DFT (r2SCAN) gives Al₃CuIr₂Hf₃ (P-62m) a formation energy per atom of -0.82 eV/atom.
r2SCAN+rVV10 gives RuBrCl₃ (C2/m) a formation energy per atom of -0.69 eV/atom.
DFT (r2SCAN) predicts that Zr2NiPdAu2In2 (P-4m2) has a formation energy per atom of -0.53 eV/atom.
DFT (r2SCAN) gives Au₂Ag₃Zr₂ (Cmmm) a formation energy per atom of -0.25 eV/atom.